Formula & Symmetry & Functional & Remark & Highest zone-center phonon frequency [cm⁻¹] \\
\hline
AlNi$_{12}$P$_{3}$ & #123 & DFT (PBEsol) & without LO-TO splitting & 343 \\
Au$_{2}$CuPbTe$_{4}$ & #121 & HSE06 hybrid DFT & without LO-TO splitting & 166 \\
PdPt2Si4 & R-3m & MACE-MPA-0 (machine-learned potential) & without LO-TO splitting & 343 \\
Cd$_{6}$Mg$_{2}$Sr & #71 & MACE-MPA-0 (machine-learned potential) & without LO-TO splitting & 177 \\